Calculated properties

## Ti7Ni (space group I4/mmm, no. 139)
MACE-MPA-0 (machine-learned potential) results
elastic stiffness c44: 35.19 GPa
ν_VRH: 0.389
longitudinal acoustic velocity (polycrystalline average): 5.417 km/s
transverse acoustic velocity v_T in polycrystalline form: 2.313 km/s
Debye temperature from elastic constants: 309.0 K

## Sc6PtAl2 (space group P-62m, no. 189)
MACE-MPA-0 (machine-learned potential) results
elastic stiffness c44: 39.07 GPa
ν_VRH: 0.300
longitudinal acoustic velocity (polycrystalline average): 4.807 km/s
transverse acoustic velocity v_T in polycrystalline form: 2.570 km/s
Debye temperature from elastic constants: 308.1 K